Calculated properties

## monoclinic ordered Cs0.5Rb0.5HTe (space group Pm), 1 + 1 superlattice
GGA-PBEsol results
formation energy: -0.50 eV/atom

## monoclinic Ba2HFI2 (space group P21/m), 2 + 2 superlattice
HSE06@PBE results
calculated band gap: 4.44 eV

## tetragonal ordered SrYO2I0.5Br0.5 (space group P4mm), 2 + 2 superlattice
MACE-MPA-0 (machine-learned potential) results
formation energy: -2.93 eV/atom

## YInAl2 (space group P4/mmm)
PET-OMat-S (machine-learned potential) results
volume: 21.3 Å³/atom

## tetragonal Pt2Al (space group I4/mmm)
r2SCAN meta-GGA results
density of states within about 0.4 eV of the Fermi level: 0.331 states/eV per atom
shear modulus (Hill average): 65.55 GPa
Young's modulus (Hill average): 178.8 GPa
elastic constant C11: 350.0 GPa
elastic constant C12: 120.2 GPa
elastic constant C13: 190.6 GPa

## orthorhombic Mg4La6GaSn (space group Cmmm), 1 + 1 superlattice
GGA-PBEsol results
density of states within about 0.4 eV of the Fermi level: 0.879 states/eV per atom

## orthorhombic HfZrTiAlN (space group Amm2), 1 + 1 superlattice
HISS results
density of states within about 0.4 eV of the Fermi level: 0.368 states/eV per atom

## hexagonal Zr6SnPb (space group P-6m2), 1 + 1 superlattice
rev-vdW-DF2 results
remark: doubtful: it includes the strain energy of another functional's geometry
formation energy: -0.28 eV/atom

## rhombohedral ordered Hf1.5Zr1.5N (space group R-3), 2 + 2 superlattice
r2SCAN meta-GGA results
density of states within about 0.4 eV of the Fermi level: 0.667 states/eV per atom

## orthorhombic Y2AlSn2 (space group Immm)
HSE06 hybrid DFT results
density of states within about 0.4 eV of the Fermi level: 0.430 states/eV per atom

## tetragonal Co4CuAg (space group P4/mmm), 1 + 1 superlattice
GGA-PBEsol results
volume: 11.7 Å³/atom

## cubic NiAl2 (space group Fm-3m)
GGA-PBEsol results
calculated band gap: 0.00 eV